Simulation summary

BaNbP2O8 (C2/m), uniaxial strain ε = +1.5% along [100] | HSE06 | total energy per atom referenced to zero strain 0.623 meV/atom | uniaxial stress (tension positive) 0.934 GPa
KHBrI (Pm) | PBEsol | effective mass of electrons 0.35 m_0